First-principles data

crystal, symmetry, method, result
CsBi, P4/mmm, r²SCAN, elastic constant C13 10.77 GPa; elastic constant C33 61.76 GPa; elastic constant C44 18.97 GPa; Poisson's ratio (Hill average) 0.172; longitudinal speed of sound in a polycrystal 2.603 km/s; transverse speed of sound in a polycrystal 1.638 km/s
Ti2RuAl, P3m1, PBEsol, elastic constant C13 101.1 GPa; elastic constant C33 281.6 GPa; elastic constant C44 48.35 GPa; Drude plasma energy (mean over directions) 3.615 eV; Drude plasma energy (in the basal plane) 4.113 eV; Drude plasma energy (along c) 2.319 eV
TiTaW2, P4mm, r²SCAN, elastic constant C13 160.9 GPa; elastic constant C33 270.0 GPa; elastic constant C44 65.60 GPa; Drude plasma energy (mean over directions) 6.383 eV; Drude plasma energy (in the basal plane) 6.863 eV; Drude plasma energy (along c) 5.294 eV
CuIr, P-3m1, PBEsol, elastic constant C13 146.8 GPa; elastic constant C33 395.9 GPa; elastic constant C44 74.11 GPa; Drude plasma energy (mean over directions) 6.358 eV; Drude plasma energy (in the basal plane) 6.432 eV; Drude plasma energy (along c) 6.207 eV
HfZrCSi, P4/mmm, PBEsol, elastic constant C13 59.18 GPa; elastic constant C33 356.6 GPa; elastic constant C44 65.96 GPa; Poisson's ratio (Hill average) 0.254; longitudinal speed of sound in a polycrystal 5.910 km/s; transverse speed of sound in a polycrystal 3.393 km/s
MgZnSe2, P3m1, PBEsol, elastic constant C13 36.75 GPa; elastic constant C33 96.24 GPa; elastic constant C44 15.40 GPa; Poisson's ratio (Hill average) 0.343; longitudinal speed of sound in a polycrystal 4.361 km/s; transverse speed of sound in a polycrystal 2.130 km/s
WMo2, I4/mmm, PBEsol, elastic constant C13 187.1 GPa; elastic constant C33 512.7 GPa; elastic constant C44 121.7 GPa; Poisson's ratio (Hill average) 0.300; longitudinal speed of sound in a polycrystal 5.965 km/s; transverse speed of sound in a polycrystal 3.188 km/s
HfSiC2, P3m1, rSCAN, elastic constant C13 128.9 GPa; elastic constant C33 261.6 GPa; elastic constant C44 51.42 GPa; Poisson's ratio (Hill average) 0.323; longitudinal speed of sound in a polycrystal 6.050 km/s; transverse speed of sound in a polycrystal 3.094 km/s
WAlC2, P3m1, PBEsol, elastic constant C13 143.4 GPa; elastic constant C33 275.3 GPa; elastic constant C44 54.17 GPa; Drude plasma energy (mean over directions) 3.481 eV; Drude plasma energy (in the basal plane) 3.362 eV; Drude plasma energy (along c) 3.708 eV
TaNbC2, P-4m2, r²SCAN, elastic constant C13 174.7 GPa; elastic constant C33 326.5 GPa; elastic constant C44 89.36 GPa; Poisson's ratio (Hill average) 0.335; longitudinal speed of sound in a polycrystal 6.190 km/s; transverse speed of sound in a polycrystal 3.087 km/s
MoVC, P3m1, PBEsol, elastic constant C13 150.4 GPa; elastic constant C33 478.3 GPa; elastic constant C44 123.8 GPa; Drude plasma energy (mean over directions) 5.152 eV; Drude plasma energy (in the basal plane) 4.881 eV; Drude plasma energy (along c) 5.654 eV
GaAl2As2Sb, I-4m2, LDA, elastic constant C13 51.02 GPa; elastic constant C33 103.0 GPa; elastic constant C44 46.83 GPa; Poisson's ratio (Hill average) 0.269; Vickers hardness (empirical estimate) 5.629 GPa; longitudinal speed of sound in a polycrystal 5.114 km/s